DFT results

We ran DFT (PBEsol) on a (001) slab of MnSbTe (space group P21/c, no. 14) (11.8 Å film) and found that its E_surf is 0.7 J/m². When a (100) slab of PbHg4Se5 (space group Imm2, no. 44) (6.6 Å film) is calculated with DFT (LDA) (remark: doubtful: it includes the strain energy of another functional's geometry), the E_surf is 0.4 J/m². When a (110) slab of MgHfPt2Sb2 (space group I-42d, no. 122) (11.1 Å film) is calculated with DFT (LDA) (remark: doubtful: it includes the strain energy of another functional's geometry), the E_surf is 1.5 J/m². When the (001) surface of Zr2Nb (space group P4/nmm) (11.3 Å film) is calculated with PET-OMat-S (machine-learned potential), the E_surf is 1.4 J/m². We ran hybrid DFT (HSE06) on a (100) slab of D022 TaNi3 (space group I4/mmm, no. 139) (5.4 Å film) (remark: doubtful: it includes the strain energy of another functional's geometry) and found that its E_surf is 3.0 J/m². We ran hybrid DFT (HSE06) on a (010) slab of Hg3Se2Te (space group Cc, no. 9) (13.3 Å film) (remark: doubtful: it includes the strain energy of another functional's geometry) and found that its E_surf is 0.1 J/m². We ran MACE-MPA-0 (machine-learned potential) on a (100) slab of Sr3Ga4 (space group Immm, no. 71) (4.3 Å film) and found that its E_surf is 0.6 J/m². When a (110) slab of La4YCu5 (space group P4/mmm, no. 123) (10.0 Å film) is calculated with PET-OMat-S (machine-learned potential), the E_surf is 0.6 J/m². When a (110) slab of Sr2Ru3O8 (space group C2/m, no. 12) (10.8 Å film) is calculated with DFT (PBEsol) (remark: doubtful), the E_surf is 0.8 J/m². We ran optB88-vdW on a (100) slab of Au4InSnSb2 (space group I4/mmm, no. 139) (11.3 Å film) (remark: doubtful: it includes the strain energy of another functional's geometry) and found that its E_surf is 0.5 J/m². When a (001) slab of V10Mo (space group C2/m, no. 12) (5.6 Å film) is calculated with HISS (remark: doubtful: it includes the strain energy of another functional's geometry), the E_surf is 3.1 J/m². When the (100) surface of MgCd2SSe2 (space group Immm) (7.8 Å film) is calculated with PET-OMat-S (machine-learned potential), the E_surf is 0.5 J/m². We ran DFT (r2SCAN) on a (110) slab of MgY2Sc (space group P4mm, no. 99) (12.4 Å film) and found that its E_surf is 1.0 J/m². We ran mBEEF on a (100) slab of Sr2Cu (space group I4/mmm, no. 139) (9.5 Å film) (remark: doubtful: it includes the strain energy of another functional's geometry) and found that its E_surf is 0.6 J/m². We ran DFT (PBEsol) on a (0001) slab of hexagonal potassium bismuthide (space group P63/mmc, no. 194) (5.4 Å film) and found that its E_surf is 0.2 J/m². When a (110) slab of LiAuS2 (space group C2/m, no. 12) (12.6 Å film) is calculated with LDA (VWN) (remark: doubtful: it includes the strain energy of another functional's geometry), the E_surf is 1.3 J/m². We ran r2SCAN+rVV10 on a (001) slab of Zr3CoGe2 (space group Pnma, no. 62) (5.2 Å film) (remark: doubtful: it includes the strain energy of another functional's geometry) and found that its E_surf is 2.0 J/m². We ran DFT (PBEsol) on a (100) slab of HfRhNiZn (space group I-4m2, no. 119) (10.1 Å film) and found that its E_surf is 2.2 J/m². We ran r2SCAN+SOC on a (100) slab of TiVW (space group P4/nmm, no. 129) (6.2 Å film) (remark: doubtful: it includes the strain energy of another functional's geometry) and found that its E_surf is 2.8 J/m². We ran DFT (PBEsol) on a (100) slab of uranium oxysulfide (UOS) (space group P4/nmm, no. 129) (5.6 Å film) and found that its E_surf is 1.1 J/m². When a (100) slab of LaNiCuAl2 (space group P4/nmm, no. 129) (8.4 Å film) is calculated with DFT (PBEsol), the E_surf is 1.4 J/m². We ran r2SCAN+SOC on the (110) surface of HfPdCuGa (space group F-43m) (4.4 Å film) and found that its E_surf is 1.6 J/m². When the (11-20) surface of IrCo2Pt (space group R-3m) (6.6 Å film) is calculated with DFT (PBEsol), the E_surf is 2.7 J/m². When a (10-11) slab of AgCu2Al4 (space group R-3m, no. 166) (12.0 Å film) is calculated with hybrid DFT (HSE06) (remark: doubtful: it includes the strain energy of another functional's geometry), the E_surf is 1.1 J/m².